Simulation summary

compound, symmetry, system, method, calculated band-gap energy [eV]
MgCdO2, Pmmn, -, mBJ, 2.77
Hf2SnS2Se4, P3m1, "+3% biaxial strain in the (0001) plane, other dimensions held", HSE06+D3(BJ), 1.20
Hf₂CSi, P6₃/mmc, -, HSE06, 0.00
V₂CuO₆, P1̄, uniaxially strained by -0.5% along [001], r2SCAN, 1.35